When SrLaPdAg in Amm2 is calculated with r2SCAN, the ratio of absorption cross-section to particle volume for a small sphere suspended in water at wavelengths of 400 to 700 nm is 26 μm²/μm³ and the ratio of absorption cross-section to particle volume for a small sphere suspended in water at wavelengths of 700 to 1350 nm is 8.6 μm²/μm³.
When orthorhombic ScGaSn intermetallic in No. 63 is calculated with r2SCAN, the elastic constant C11 is 131 GPa, the elastic constant C12 is 38.4 GPa, the elastic constant C13 is 64.9 GPa, the elastic constant C22 is 123 GPa, the elastic constant C23 is 28.8 GPa and the elastic constant C33 is 145 GPa.
We ran r2SCAN on orthorhombic VRhPd2 intermetallic in No. 59 and found that its average volume of vanadium atoms by Bader partitioning is 9.6 Å3, its average volume of rhodium atoms by Bader partitioning is 15.7 Å3 and its average volume of palladium atoms by Bader partitioning is 15.5 Å3.
When tetragonal Mg2Zn3SeS4 in No. 119 is calculated with r2SCAN, the modulus of rigidity (G) is 26.7 GPa, the Young modulus is 70.8 GPa, the Poisson's ratio σ is 0.33, the density ρ is 3.51 g cm⁻³, the bulk modulus is 67.5 GPa and the A^U is 0.82.
We ran r2SCAN+rVV10 on monoclinic C10H11ClO4S in No. 4 and found that its conduction-band effective mass along a is 2.1 m0 and its b-axis electron effective mass is 3.5 m0.
When rhombohedral bismuth zinc iron oxide Bi2ZnFeO6 in No. 146 is calculated with HSE06, the largest sphere-integrated Fe moment magnitude is 3.95 μB, the largest sphere-integrated O moment magnitude is 0.25 μB and the largest sphere-integrated Bi moment magnitude is 0.10 μB.
When monoclinic RbSeO2F in No. 11 is calculated with r2SCAN shifted to the HSE06 gap, the n(589 nm) at 20° from c is 1.54, the refractive index at 589 nm for light polarized at 36° to a is 1.65 and the RI at 589 nm (along b) is 1.72.
We ran r2SCAN on Y3Ni4 in Cmcm and found that its shortest Ni–Ni distance is 2.40 angstrom and its shortest Y–Ni bond length is 2.79 angstrom.
When Sc4Mg3Ga in P4/mmm is calculated with r2SCAN, the calculated band-gap energy is 0.00 eV.
When Y2RuSi2 in P4/mbm is calculated with r2SCAN, the zz component of the Si electric-field-gradient tensor in its principal axis system is 2.29 ×10²¹ V/m² and the quadrupole asymmetry parameter for silicon is 0.56.
We ran r2SCAN on orthorhombic sodium titanium nitride NaTi2N3 in No. 63 and found that its enthalpy of formation is -1.43 eV per atom.
When cubic chromium manganese arsenide CrMnAs in No. 216 is calculated with r2SCAN, the imaginary dielectric function ε2 (interband only) at 0.5 eV is 43, the imaginary dielectric function ε2 (interband only) at 0.75 eV is 12, the imaginary dielectric function ε2 (interband only) at 1 eV is 7.6, the imaginary dielectric function ε2 (interband only) at 1.25 eV is 7.9, the imaginary dielectric function ε2 (interband only) at 1.5 eV is 8.3 and the imaginary dielectric function ε2 (interband only) at 2 eV is 9.6.